DFT results

Task: estimate the HSE result for C on O's site next to interstitial H in alpha-Al2O3 (R-3c) (in its lowest form at each charge) (remark: not checked against measurements).
Answer: lowest of the three principal elastic dipole components, charge +1, Fermi level pinned to the VBM (positive = lattice dilation) 3.7 eV, P2 (principal elastic dipole components ordered P1 ≤ P2 ≤ P3, positive = expansive), q = +1, EF = E_VBM 7.9 eV and highest principal component of the elastic dipole tensor, P_max (charge state +1, Fermi level at the valence band maximum, positive for expansion of the host) 23.3 eV

Task: estimate the DD-RSH-CAM result for Cr on Si's site in alpha-Si3N4 (P31c) (on the 6c site with 4 N neighbours at a mean 1.74 Å) (remark: a further charge may be stable; this method missed its lab check).
Answer: maximum stable charge state, q_max 1 e

Task: estimate the transition-state theory on rev-vdW-DF2//r2SCAN+rVV10 result for the reaction O-H* + HfCp(NMe2)3 → O-Hf(C5H5)(NMe2)2* + HNMe2 (HfCp(NMe2)3 = (cyclopentadienyl)tris(dimethylamido)hafnium) at a full inhibitor layer of butyltrihydroxysilane (bound by Si(nBu)(OH)3 + OH* → SiC4H11O3* + H2O; 4.2 per nm²) on amorphous HfO2 with 6.7 OH per nm² (1.19 nm² cell, gas at 10 Pa) (remark: not checked against measurements; from a constrained structure, not a true saddle; one patch of a glass that a learned potential made; the final products' energy is unknown; the reference layer relaxed to a lower form; with estimated vibrations).
Answer: log₁₀ of the net reaction rate per surface site (s⁻¹) at 150 °C, side reactions ignored -86.3, log₁₀ of the net reaction rate per surface site (s⁻¹) at 250 °C, side reactions ignored -71.2 and log₁₀ of the net reaction rate per surface site (s⁻¹) at 350 °C, side reactions ignored -60.9

Task: estimate the HSE06 ΔSCF on r2SCAN geometries result for an In atom (with a share of the trapped electrons; neighbours O at 2.10, 2.17, 2.31 and 2.33 Å; nearest metal Zn at 2.57 Å; 1.66 Å from the defect) at an O vacancy (charge 0; the missing O was bonded to 3 In and 1 Zn; nearest metals In at 1.7 Å, Zn at 1.7 Å, In at 2.3 Å, In at 2.6 Å and Ga at 3.6 Å) in InGaZnO4 in the amorphous phase (remark: not checked against measurements; a learned potential made the glass).
Answer: indium 3d core-level binding energy minus its mean value in the film without defects -0.39 eV

Q: What does ωB97M-V//ωB97X-D3(BJ) give for the gas-phase dissociation MoF2Cl3⁻ → MoFCl3⁻ + F (remark: not checked against measurements)?
A: The dissociation energy D_0 is 4.78 eV.

Q: What does scalar-relativistic PBE0 give for the Ba–Hf pair (neutral atoms, isolated) (lowest-lying state found, measured from the free-atom dissociation limit) (remark: not checked against measurements)?
A: The interaction energy at a separation of 0.9 Å is 480.6 eV and the interaction energy at a separation of 1 Å is 308.2 eV.

Task: estimate the r²SCAN result for an O atom (bonded to 2 In, 1 Ga and 1 Zn; 3.43 Å from the defect) at an O vacancy holding one H (charge -1; as H on metal; the missing O was bonded to 2 In and 1 Ga; nearest metals Ga at 1.8 Å, In at 2.2 Å, In at 2.2 Å, Ga at 3.4 Å and In at 3.5 Å) in amorphous In-Ga-Zn-O (In:Ga:Zn = 2:3:1) (remark: not checked against measurements; a learned potential made the glass; it may ionize in a larger cell; metals trap two of the electrons, and in HSE06 such forms are almost never as stable as charge +1; includes a lasting rearrangement of the glass; without the cell's charged background, about 0.2 eV higher per unit of positive charge; with the core hole its sign may differ).
Answer: initial-state ΔBE(O 1s) vs. the O mean in the defect-free film -0.09 eV and initial-state chemical shift of the O 1s XPS binding energy from the same atom's defect-free value 0.05 eV

Task: estimate the r2SCAN + Boltzmann transport with a constant relaxation time result for fluorite-type ScH2 (Fm-3m) (r2SCAN structure) (remark: this method missed its lab check on Hall coefficients for a constant mean free path).
Answer: 295 K ordinary Hall coeff. (low field, − for electrons, + for holes) 0.089 ×10⁻¹⁰ m³/C

Task: estimate the rev-vdW-DF2//r2SCAN+rVV10 result for a neutral Bi atom on P's site in (2×4) mixed-dimer phase of the bare InP(001) surface (A = 2.77 nm² per surface cell) (remark: r2SCAN+rVV10 missed its lab check).
Answer: segregation energy from the seventh atomic layer to the top atomic layer (negative if favourable) -1.24 eV, segregation energy from the seventh atomic layer to the third atomic layer (negative if favourable) -0.59 eV and segregation energy from the seventh atomic layer to the fifth atomic layer (negative if favourable) -0.15 eV

Q: What does r²SCAN give for C in the asymmetric (10 -9 -1 7)/(5 -11 6 7) boundary of a 22°-misoriented hcp Ru bicrystal (lowest arrangement found, 1.69 solute atoms per nm²) (remark: not checked against measurements; the solute changed the boundary's structure)?
A: The average segregation energy per solute atom, referenced to the solute's most stable site in bulk Ru (negative = bound) is -1.70 eV.

Task: estimate the r2SCAN + transition-state theory with r2SCAN vibrations result for orthorhombic Hf1 Si2 (Cmcm) (at stoichiometry) (remark: this method missed its lab check on diffusion in compounds; a lower path may exist).
Answer: diffusion activation energy Q in the b direction at 300 °C for net transport of entire formula units (not tracer diffusion) 6.27 eV, log10[Df.u. (cm² s⁻¹)] for net mass transport, not tracer diffusion, at 100 °C, ∥ b -83.5, log10[Df.u. (cm² s⁻¹)] for net mass transport, not tracer diffusion, at 300 °C, ∥ b -54.0, log10[Df.u. (cm² s⁻¹)] for net mass transport, not tracer diffusion, at 400 °C, ∥ b -45.8, pre-exponential factor of the net-transport (non-tracer) diffusion coefficient of whole formula units along the b axis 10 cm²/s and b-axis activation volume for net diffusive transport of whole formula units (not tracer diffusion) 1.10 atomic volumes

Task: estimate the optB88-vdW//rev-vdW-DF2 result for Ni(CO)2 adsorbed on Al/Ni-terminated NiAl(110) (remark: the same calculation in rev-vdW-DF2 missed its lab check).
Answer: formation energy taking Ni(s), CH4(g), H2O(g) and H2(g) as the reference states 2.86 eV

Q: What does scalar-relativistic MP2 give for an isolated pair of neutral Re and Pt atoms (lowest electronic state found, head-on collision, by centre-of-mass energy) (remark: not checked against measurements; lacks spin-orbit coupling, which matters here)?
A: The r_min at 1 eV is 1.836 Å, the r_min at 3 eV is 1.775 Å, the r_min at 10 eV is 1.637 Å, the r_min at 30 eV is 1.459 Å, the r_min at 100 eV is 1.227 Å and the r_min at 300 eV is 1.004 Å.

Task: estimate the r2SCAN+rVV10 result for a bilayer of α-In2Se3 (fourfold side up) on α-In2Se3 (fourfold side down) in AbBcA AcBbA stacking (ε_biaxial = -4%, registry given bottom first, anions in caps) (remark: not checked against measurements; a layer's own planes slip at some shifts, so it may keep its form only by symmetry).
Answer: total energy relative to the AbBcA BaCcB stacking 82.10 meV per unit cell and interlayer distance between facing atomic planes 3.840 Å

Task: estimate the RPBE//rev-vdW-DF2 result for a (110)-oriented cubic Al1 Pd1 surface (P213) (outer planes as cut: Al/Al/AlPd/Pd at depths of 0.0/0.4/1.1/1.8 Å) (remark: not checked against measurements).
Answer: surface energy per unit area (at mid-range chemical potentials) 1.55 J/m2

Q: What does GGA-PBEsol give for the polar Pca2₁ phase of Hf0.5Zr0.5O2 with 6.25 cat.% Yb and compensating vacancies on 1.56% of O sites (unstressed, a single quasi-random Hf15Zr15Yb2O63 supercell, uniform P reversal in which polar and spacer layers trade places) (remark: not checked against measurements)?
A: The polarization switching barrier is 47.3 meV per formula unit, the energy of the switched state referenced to the as-built state, dopants staying on the same sites is 15.1 meV per formula unit and the spontaneous polarization Ps (half the switched charge along c) is 49.6 μC/cm2.

Q: What does r²SCAN give for interstitial H in amorphous In-Ga-Zn oxide (In:Ga:Zn = 1:1:4) (charge +1, as a hydroxyl whose O is bonded to Zn at 2.01 Å, In at 2.19 Å, Zn at 2.27 Å, with the next O 1.78 Å from H) (remark: a learned potential made the glass; this method's wavenumbers just missed their lab check)?
A: The harmonic vibrational frequency of the O-H stretch is 3424 1/cm, the O–H bond distance is 0.978 Å and the Bader charge on H is 0.60 e.

Task: estimate the r2SCAN-D4//ωB97X-D3(BJ) result for the gas-phase DI channel e⁻ + RuClBr2 → 2e⁻ + RuClBr⁺ + Br (remark: not checked against measurements).
Answer: 0 K thermochemical threshold energy 11.59 eV

Task: estimate the DLPNO-CCSD(T)/CBS//B3LYP-D4 plus ωB97M-V/SMD solvation result for the oxidation by aqueous Cl2 of the Si–Si bond in silicon modeled as a SiH(SiH3)2–SiH3 cluster (oxidation by a one-step mechanism, 1 mol dm⁻³ etchant, 3 explicit water molecules added) (remark: this method missed its lab check).
Answer: overall free-energy barrier ΔG‡ (25 °C, largest climb from the reactants or any earlier minimum) 99.0 kJ/mol and log10 of the reaction rate per bond in 1/s from the Eyring equation at 25 °C with 1 M etchant -4.6

Q: What does scalar-relativistic PBE0 give for the S–Y pair (neutral atoms, isolated) (lowest state found, classical two-body scattering using the repulsive portion of V(R), COM collision energy) (remark: not checked against measurements)?
A: The transport cross section at 100 eV is 4.02 Å², the transport cross section at 300 eV is 2.40 Å², the transport cross section at 1000 eV is 1.15 Å² and the transport cross section at 3000 eV is 0.549 Å².

Q: What does r2SCAN on HSE06 geometries give for Ni replacing Ga (Ni_Ga) in Ga1 N1 (charge 0, spin 3/2, about C3v symmetry, nucleus: Ga with 4 N at 1.95 Å, 5.18 Å from the atom with the most spin) (remark: the isotropic part lacks core polarization; in a test radical the isotropic part was over 25% off the all-electron value)?
A: The ⁶⁹Ga isotropic hyperfine coupling is -1.72 MHz and the axial hyperfine coupling constant b of ⁶⁹Ga (with A∥ = a + 2b) is 0.02 MHz.

Q: What does CCSD(T)//PBE0-D3(BJ) give for the gas-phase reaction Ru(MeCp)(dmpd) + NH3 → Ru(MeCp)(NH2) + Hdmpd (dmpd: 2,4-dimethylpentadienyl) (remark: not checked against measurements)?
A: The reaction enthalpy at 298 K is 227.7 kJ/mol.

Q: What does transition-state theory on HSE06-D3(BJ)//r2SCAN+rVV10 (no better than guessing on published processes) give for the initial uptake of tetrakis(dimethylamido)hafnium after the inhibitor bis(dimethylamino)dimethylsilane (100 Pa; a layer with a one-molecule gap in each cell wherever it stays) on amorphous WO3 slab model of tungsten native oxide with 4.1 OH/nm² relative to an amorphous HfO2 slab with 6.7 OH/nm² (under 10 Pa of precursor) (remark: r2SCAN+rVV10 missed its lab check on sticking probabilities; first steps on ideal surfaces, not a film's selectivity; one patch of a glass that a learned potential made; this approach missed its lab check on selectivity; uptake on HfO2 may be too high; uptake on oxidised W may be too low)?
A: The log₁₀ of the uptake selectivity ratio, oxidized W over HfO2, at 150 °C is -7.8, the log₁₀ of the uptake selectivity ratio, oxidized W over HfO2, at 250 °C is -7.9 and the log₁₀ of the uptake selectivity ratio, oxidized W over HfO2, at 350 °C is -7.8.

Q: What does ωB97X-D3(BJ) give for gaseous HfCl2(OtBu) (name: (tert-butoxo)dichlorohafnium)?
A: The Hf(center)–Cl(ligand) distance is 2.354 Å, the distance between the hafnium and oxygen atoms is 1.883 Å, the chlorine–hafnium–chlorine angle is 124 ° and the angle between the Hf–Cl and Hf–O bonds is 118 °.